Calculated properties

- amorphous In-Ga-Zn oxide (In:Ga:Zn = 1:2:1), In atom (with a share of the trapped electrons; neighbours O at 2.10, 2.17, 2.38 and 2.42 Å; nearest metal In at 2.81 Å; 3.99 Å from the defect) at interstitial H (charge -1; as a hydroxyl; nearest metals Zn at 2.3 Å, Zn at 2.4 Å, Ga at 2.5 Å, In at 2.7 Å and In at 3.0 Å): r²SCAN ΔSCF (remark: not checked against measurements; a learned potential made the glass; metals trap two of the electrons, and in HSE06 such forms are almost never as stable as charge +1; without the cell's charged background, about 0.2 eV higher per unit of positive charge) ΔE_B(In 3d) with respect to the pristine-film In average -0.45 eV
- N_O defect in amorphous InGaZnO4 with a low mass density of 5.24 g cm⁻³, averaged over sites: r2SCAN (remark: a learned potential made the glass; not checked against measurements, and a related check on crystals missed; a single hole may be bound too weakly) donor ionization energy (1+/0) 1.22 eV, (0/1-) CTL below the CBM 0.50 eV, (1+/0) CTL above the VBM 0.17 eV, acceptor ionization energy (0/1-) 0.89 eV
- homogeneous gas reaction in which WF6 and SiCl4 swap ligands to yield WClF5 and SiCl3F: r²SCAN-D4//ωB97X-D3(BJ) (remark: not checked against measurements) ΔH_rxn at 298 K -15.5 kJ mol⁻¹
- O vacancy with 2 N in place of 2 O beside it near the interface of amorphous HfO2 on amorphous In2O3, 5.4 Å into the a-HfO2 from interface 1: r2SCAN (remark: one site in one model; one charge is only metastable; a nearby site is lower; a lower state of another sort isn't counted; includes a wider rearrangement of the stack; the same calculation in HSE06 missed its lab check) Fermi level above the amorphous In2O3 VBM at which charge states +2 and +1 have equal formation energy 3.24 eV, Fermi level above the amorphous In2O3 VBM at which charge states +2 and 0 have equal formation energy 1.98 eV
- gas-phase reaction SiH2(NMe2)2 → SiH(NMe2) + HNMe2: ωB97M-V//PBE0-D3(BJ) (remark: not checked against measurements) enthalpy of reaction at 298 K 205.3 kJ mol⁻¹, reaction free energy at 298 K and 1 bar 156 kJ mol⁻¹, reaction free energy at 500 K and 1 bar 120 kJ mol⁻¹, reaction free energy at 700 K and 1 bar 85 kJ mol⁻¹
- uptake of one C2H2O4 molecule by [Sn(OH)4(H2O)2](aq) to produce [Sn(C2O4)(OH)2(H2O)2](aq) with loss of 2 H2O, ligand, in any protonation state: oxalate: ωB97M-V/SMD//B3LYP-D4 with 12 explicit outer waters (remark: not checked against measurements, and ωB97M-V/SMD's mean absolute error on binding constants is 1.8 log units) common logarithm of the reaction equilibrium constant at 25 °C 7.7, ΔG° of reaction at 25 °C -44.1 kJ mol⁻¹
- hydroxylated monoclinic HfO2(-111), with 2.3 terminal OH and 2.3 bridging OH per nm², surface O atom (bonded to Hf, and to Hf of the adsorbate; accepting an H bond from O; level with the adsorbate-free surface's top heavy atom) beside the adsorbed product of the step O-Hf(OMe)3* + H2O → O-Hf(OH)(OMe)2* + MeOH (earlier: Hf(OMe)4 monomer binds at O-H and loses OMe as MeOH), coverage 0.76 per nm²: r²SCAN on r²SCAN+rVV10 geometries (remark: the product may have lower forms) Q_Bader of O (ground state) -1.25 e, atoms-in-molecules (AIM) charge on O with the core vacancy present and its charge counted -0.74 e
- cyclo[CH2CH2CH2CH2CH2CH2CHCH]* on Ir(211): RPBE//rev-vdW-DF2 (remark: the same calculation in rev-vdW-DF2 missed its lab check on binding energies) harmonic-oscillator adsorption free energy at 10 Pa, 200 °C 0.24 eV, harmonic-oscillator adsorption free energy at 10 Pa, 300 °C 0.52 eV, harmonic-oscillator adsorption free energy at 10 Pa, 400 °C 0.80 eV
- a shorted capacitor of polar (Pca21) Hf0.5Zr0.5O2 (111) between Ru(0001) electrodes, 6 cation planes thick, ordered alloy, hcp Ru strained to fit the film, abrupt single-domain model, polarization counted from cubic fluorite, with W in place of all the outermost cations and 1 O added for each outermost cation at its top interface: RPBE on r²SCAN+rVV10 geometries (remark: not checked against measurements; such voltages were far off in lab checks, mostly with the wrong sign) built-in bias from the top-minus-bottom electron barrier difference at zero electric displacement -0.29 V
- monoclinic ZrO2 (P21/c), diffusion of interstitial Mg, path: the lowest for long-range travel, charge +2: r2SCAN (remark: not checked against measurements) barrier height for migration 2.55 eV
- SiFCH3(ads) → CH3(ads) + SiF(ads) on W(110): optB88-vdW//rev-vdW-DF2 (remark: not checked against measurements) reaction energy with each species adsorbed separately -0.66 eV
- the reaction SiHCH2CHCH2* → SiCH2CHCH2* + H* on Si-terminated NiSi2(111): rev-vdW-DF2 (remark: this method missed its lab check) activation energy from the adsorbed reactant 0.76 eV
- tungsten-containing Σ = 3 (111)[1-10] symmetrical tilt (coherent twin) boundary in face-centred cubic Cu, substitutional (Cu replaced), solute loading 3.01 atoms per nm²: PBEsol + Landauer transport (remark: the same calculation in r2SCAN missed its lab check on pure metals' clean boundaries; the solute hardly binds there; the solute's site lies off the boundary plane; may not be converged) ΔRA relative to the clean boundary 0.953 fΩ m², resistance-area product 0.980 fΩ m², average electron reflection coefficient 52.2 %, G/A (Landauer) 0.5329 ×10¹⁵ S/m²
- V2Al5Ge5 (Cmcm), at the r2SCAN equilibrium geometry, lattice constants ordered a < c < b: HSE06 + Boltzmann transport with a constant relaxation time (remark: the same calculation in r2SCAN missed its lab check on Hall coefficients for a constant mean free path; the mean Hall coefficient's sign depends on the scattering that is assumed) ordinary R_H (B ∥ a, B → 0, 295 K) 0.553 ×10⁻¹⁰ m³/C, normal Hall coefficient at 295 K (low field along b, negative for n-type conduction) -2.72 ×10⁻¹⁰ m³/C, R_H (ordinary, B → 0, B ∥ c, T = 295 K, negative if electron-like) 2.20 ×10⁻¹⁰ m³/C, low-field ordinary Hall constant at 295 K, averaged over field directions (positive if hole-like) 0.012 ×10⁻¹⁰ m³/C
- amorphous oxide of In and Zn in the atomic ratio 1:2, Zn atom (bonded to 4 O; 3.58 Å from the defect) at interstitial H (charge -1; as a hydroxyl; nearest metals Zn at 2.5 Å, Zn at 2.5 Å, Zn at 2.6 Å, Zn at 2.6 Å and In at 2.7 Å): r2SCAN (remark: not checked against measurements; a learned potential made the glass; it may ionize in a larger cell; metals trap two of the electrons, and in HSE06 such forms are almost never as stable as charge +1; without the cell's charged background, about 0.2 eV higher per unit of positive charge; with the core hole its sign may differ) Zn 1s BE shift (initial state only) vs. mean Zn BE of the defect-free film 0.06 eV, defect-induced initial-state shift in the Zn 1s binding energy of the same atom -0.14 eV
- pair of neutral Al and Ag atoms in vacuum, lowest electronic state found, unrestricted calculation: scalar-relativistic ωB97M-V (remark: unlike r2SCAN's) excess of α over β electrons at an interatomic distance of 1.4 Å 0.00